DFT results

Within GGA-PBEsol, FeSrBa2O6 in I4/m is found to have a density of states within about 0.2 eV of the Fermi energy of 0.469 states/eV per atom, a spin polarization ratio near the Fermi energy of -95.72 % and a max. atomic spin moment m_s of 2.236 μ_B.
Within TASK, the (110) surface of Ru2Ir3Zn in P4/mmm (7.6 Å film) is found to have a density of states within about 0.2 eV of the Fermi energy of 1.040 states/eV per atom.
the SnTi4C2P (11-20) surface in P-6m2 (6.3 Å film) was studied in GGA-PBEsol, where its density of states within about 0.2 eV of the Fermi energy equals 0.703 states/eV per atom.
SnNi2As in Pmmn was studied in HSE, where its density of states within about 0.2 eV of the Fermi energy equals 0.344 states/eV per atom.
Within r2SCAN+D3(BJ), the In5TaTi6 (010) surface in Cmmm (6.6 Å film) is found to have a density of states within about 0.2 eV of the Fermi energy of 1.413 states/eV per atom.
Within HLE17, the ScYTe (100) surface in P4/nmm (8.4 Å film) is found to have a density of states within about 0.2 eV of the Fermi energy of 1.085 states/eV per atom.
VScO3 in R-3 was studied in GGA-PBEsol, where its density of states within about 0.2 eV of the Fermi energy equals 0.564 states/eV per atom, its spin polarization ratio near the Fermi energy equals 99.99 % and its max. atomic spin moment m_s equals 1.538 μ_B.
The (101) surface of Ti4Ru5Ge in P4/mmm (9.0 Å film) was studied in HSE, where its density of states within about 0.2 eV of the Fermi energy equals 0.231 states/eV per atom.
the Mn4HfP2 (001) surface in P4_2/mnm (9.0 Å film) was studied in HSE, where its density of states within about 0.2 eV of the Fermi energy equals 0.437 states/eV per atom.
Within r²SCAN, the CuAg6Au5 (001) surface in Immm (12.0 Å film) is found to have a density of states within about 0.2 eV of the Fermi energy of 0.268 states/eV per atom.
Pt2Ta in I4/mmm was studied in AM05, where its density of states within about 0.2 eV of the Fermi energy equals 0.410 states/eV per atom and its average Fermi velocity equals 5.128 10⁵ m/s.
A (001) film of MoCo2 (about 8 Å thick ({0001} on the underlying hexagonal axes), with Ru for the outermost Co) was studied in HISS, where its density of states within about 0.2 eV of the Fermi energy equals 0.546 states/eV per atom.
the InRh2Y2 (010) surface in Immm (8.7 Å film) was studied in r2SCAN+D3(BJ), where its density of states within about 0.2 eV of the Fermi energy equals 0.665 states/eV per atom.
The (11-20) surface of Ti2GaC MAX phase in P63/mmc (7.6 Å film) was studied in r²SCAN, where its density of states within about 0.2 eV of the Fermi energy equals 0.725 states/eV per atom.
AlRh5Ti4 in P4/mmm was studied in DFT-LDA, where its density of states within about 0.2 eV of the Fermi energy equals 0.973 states/eV per atom.
the Zn2Hf3 (110) surface in P4/mmm (9.1 Å film) was studied in WC, where its density of states within about 0.2 eV of the Fermi energy equals 1.007 states/eV per atom.